KHg2AlS4 (space group I222)
functional: r²SCAN+D3(BJ)-ATM
mean electron effective mass: 0.28 m_e